Calculated properties

[AM05] RuWCN [P6_3mc, No. 186]: volume = 10.2 Å³/atom
[DFT (PBE)] KNbSe3 [R3m, No. 160] (remark: doubtful: the cell is unstable against strain in DFT): C11 = 60.90 GPa, C12 = 34.73 GPa, C13 = 22.23 GPa, C33 = 51.33 GPa, C44 = -12.37 GPa